Compound  Symmetry  Case  Method  Remark  Result
Zr7HfC4N  #160  -  HISS  -  volume 15.5 Å³ per atom
Cu2Nb3  #139  Hf_{Nb} defect (next to 2 Cu and 12 Nb), 1 out of 15  rMS-RPBEl  doubtful: it includes the strain energy of another functional's geometry  substitution energy 0.50 eV
FeZr2Sc  #62  -  HSE06  -  energy of formation 0.26 eV per atom
SrIr2Si2  I4/mmm  neutral Si vacancy, 45-atom cell  LDA  -  density of states within about 0.4 eV of the Fermi level 0.334 states/eV per atom